First-principles data

crystal  symmetry  case  method  result
OSe4Sr5  I4/mmm  at 1 GPa  PET-MAD-S 1.6 (machine-learned potential)  V/N 28 A^3/atom
InSiTe4TlZn  I222  -  HSE06 hybrid DFT  hole effective mass (harmonic mean over directions) 0.418 mₑ